SOCl2 on Si(100)-(2×1) with each dimer atom capped by a single H (coverage 0.85 per nm², reacted: split into SOCl (on Si) and Cl (on Si), 1 S-Cl bond opened) was studied in ωB97M-V//r²SCAN+rVV10 (remark: not checked against measurements; other products may be lower), where its reactive adsorption energy from the gas (negative if exothermic) equals -2.38 eV. HNEt2 adsorbed on hydroxylated anatase TiO2(001), with 4.7 terminal OH per nm² (coverage 0.78 per nm², reacted: C4H12N (with H from the surface, unbound)) was studied in ωB97M-V//r²SCAN+rVV10 (remark: not checked against measurements; the real surface's reconstruction is left out; other products may be lower), where its reactive adsorption energy from the gas (negative if exothermic) equals -1.32 eV. H2O2 on 1 ML H-capped 4H-SiC(0001) (one H atop each top Si) (coverage 1.02 per nm², reacted: split into OH (with H from the surface, on Si) and OH2 (unbound), 1 O-O and 1 O-H bonds opened and 1 O-H bond formed) was studied in HSE06-D3//r²SCAN+rVV10 (remark: not checked against measurements; other products may be lower), where its reactive adsorption energy from the gas (negative if exothermic) equals -4.93 eV. Within HSE06-D3//r²SCAN+rVV10, EtOH adsorbed on bare AlN(10-10) (coverage 1.08 per nm², reacted: split into C2H5O (on Al) and H (on N), 1 O-H bond opened) (remark: not checked against measurements; other products may be lower) is found to have a reactive adsorption energy from the gas (negative if exothermic) of -3.33 eV. Within RPBE-D3//r²SCAN+rVV10, HBr adsorbed on aminated monoclinic HfO2(001), with 3.8 bridging NH2 and 3.8 bridging OH per nm² (coverage 0.95 per nm², reacted: split into Br (on Hf) and H (on O), 1 Br-H bond opened) (remark: not checked against measurements; the surface is metastable, as it has a lower form; other products may be lower) is found to have a reactive adsorption energy from the gas (negative if exothermic) of -1.24 eV. tricarbonyl(2,3-dimethylbutadiene)ruthenium adsorbed on bare W(110) (coverage 0.88 per nm², reacted: split into RuC8H10O2 (on W) and CO (on W), 1 Ru-C bond opened) was studied in rev-vdW-DF2 (remark: the same calculation in r2SCAN+rVV10 missed its lab check; other products may be lower), where its reactive adsorption energy from the gas (negative if exothermic) equals -5.36 eV. Within ωB97M-V//r²SCAN+rVV10, SiMe3Cl adsorbed on fluorinated bixbyite In2O3(111), with 3.4 bridging F per nm² (coverage 0.56 per nm², reacted: split into SiC3H9F (with F from the surface, unbound) and Cl (on In), 1 Si-Cl bond opened) (remark: not checked against measurements; other products may be lower) is found to have a reactive adsorption energy from the gas (negative if exothermic) of -2.03 eV. Within r²SCAN+rVV10, GaMe3 adsorbed on amorphous SiO2 with 4.1 Si-CH3 per nm² (coverage 0.69 per nm², reacted: split into GaC2H6 (on O) and CH3 (on Si), 1 Ga-C bond opened) (remark: not checked against measurements; one small patch, and a learned potential made the glass; other products may be lower) is found to have a reactive adsorption energy from the gas (negative if exothermic) of -1.35 eV.